First-principles data

molybdenum at a Σ5 (001) twist grain boundary in face-centered cubic iridium, replacing Ir, 1.35 solute atoms per nm² / LAK + Landauer transport (remark: the same calculation in r2SCAN missed its lab check on pure metals' clean boundaries; may not be converged) / ΔRA relative to the clean boundary: 0.060 fΩ m² / area-normalized resistance: 0.683 fΩ m² / electron reflection coefficient R (mean): 57.7 % / Landauer conductance per unit area: 0.8436 ×10¹⁵ S/m²
interstitial N at the Σ5 (310)[001] symmetric tilt grain boundary in θ-CuAl2, solute coverage 1.1 atoms/nm² / LAK + Landauer transport (remark: the same calculation in r2SCAN missed its lab check on pure metals' clean boundaries; may include another fault beside the boundary; may not be converged) / ΔRA relative to the clean boundary: 0.2 fΩ m² / area-normalized resistance: 0.724 fΩ m² / electron reflection coefficient R (mean): 39.7 % / Landauer conductance per unit area: 0.5483 ×10¹⁵ S/m²
Zn at the Σ = 19 (331)[1-10] symmetric tilt boundary in face-centered cubic Cu, replacing Cu, 0.9 solute atoms per nm² / LAK + Landauer transport (remark: the same calculation in r2SCAN missed its lab check on pure metals' clean boundaries; may not be converged) / ΔRA relative to the clean boundary: 0.001 fΩ m² / area-normalized resistance: 0.265 fΩ m² / electron reflection coefficient R (mean): 23.4 % / Landauer conductance per unit area: 0.8832 ×10¹⁵ S/m²
Mo at the Σ3(111)[1-10] symmetric tilt CTB of fcc Rh, replacing Rh, 5.33 solute atoms per nm² / LAK + Landauer transport (remark: the same calculation in r2SCAN missed its lab check on pure metals' clean boundaries; may not be converged) / ΔRA relative to the clean boundary: 0.252 fΩ m² / area-normalized resistance: 0.319 fΩ m² / electron reflection coefficient R (mean): 41.6 % / Landauer conductance per unit area: 1.303 ×10¹⁵ S/m²
Cu solute at the Σ9 (114)[1-10] STGB in bcc W, replacing W, 1.17 solute atoms per nm² / PBEsol + Landauer transport (remark: the same calculation in r2SCAN missed its lab check on pure metals' clean boundaries; the functionals differ widely on the added resistance; may not be converged) / ΔRA relative to the clean boundary: 0.040 fΩ m² / area-normalized resistance: 1.26 fΩ m² / electron reflection coefficient R (mean): 54.6 % / Landauer conductance per unit area: 0.4329 ×10¹⁵ S/m²
Mo at the symmetric tilt GB in hcp Ru with boundary plane (11-21) and tilt axis [1-100], replacing Ru, 1.19 solute atoms per nm² / r2SCAN + Landauer transport (remark: this method missed its lab check on pure metals' clean boundaries; may not be converged) / ΔRA relative to the clean boundary: 0.031 fΩ m² / area-normalized resistance: 0.427 fΩ m² / electron reflection coefficient R (mean): 40.1 % / Landauer conductance per unit area: 0.9386 ×10¹⁵ S/m²
W substituted on the Sc site at the Al3Sc (L1₂) Σ11 (113)[1-10] symmetric tilt boundary, solute coverage 0.9 atoms/nm² / LAK + Landauer transport (remark: the same calculation in r2SCAN missed its lab check on pure metals' clean boundaries; may not be converged) / ΔRA relative to the clean boundary: 0.010 fΩ m² / area-normalized resistance: 1.79 fΩ m² / electron reflection coefficient R (mean): 50.5 % / Landauer conductance per unit area: 0.2826 ×10¹⁵ S/m²
Σ3 (111) symmetric tilt grain boundary about the [1-10] axis in CsCl-type RuAl, with Mg substituting for Al, solute coverage 3.24 atoms/nm² / PBEsol + Landauer transport (remark: the same calculation in r2SCAN missed its lab check on pure metals' clean boundaries; may not be converged) / ΔRA relative to the clean boundary: -0.23 fΩ m² / area-normalized resistance: 1.27 fΩ m² / electron reflection coefficient R (mean): 63.8 % / Landauer conductance per unit area: 0.5022 ×10¹⁵ S/m²
Zn solute at the Σ19(116)[1-10] symmetric tilt GB in bcc Mo, replacing Mo, 1.63 solute atoms per nm² / PBEsol + Landauer transport (remark: the same calculation in r2SCAN missed its lab check on pure metals' clean boundaries; may not be converged) / ΔRA relative to the clean boundary: 0.022 fΩ m² / area-normalized resistance: 0.842 fΩ m² / electron reflection coefficient R (mean): 51.7 % / Landauer conductance per unit area: 0.6141 ×10¹⁵ S/m²
substitutional Cu (Ni site) at the (111) twin boundary of NiSi in the MnP structure, solute coverage 2.63 atoms/nm² / LAK + Landauer transport (remark: the same calculation in r2SCAN missed its lab check on pure metals' clean boundaries; may not be converged) / ΔRA relative to the clean boundary: -0.11 fΩ m² / area-normalized resistance: 1.52 fΩ m² / electron reflection coefficient R (mean): 48.0 % / Landauer conductance per unit area: 0.3157 ×10¹⁵ S/m²